DFT results

HISS gives V_O near the a-Al₂O₃/bixbyite-In₂O₃(001) interface (within a-Al₂O₃, 4.1 Å beyond interface 2, first shell of 3 Al) (remark: one site in one model; one charge is only metastable; a nearby site is lower; a lower state of another sort isn't counted; not converged with the cell's size; a lower structure may be missing; the same calculation in HSE06 missed its lab check) a transition level above valence band of bixbyite In2O3 (+2/+1) of 5.40 eV and a transition level above valence band of bixbyite In2O3 (+2/0) of 4.98 eV.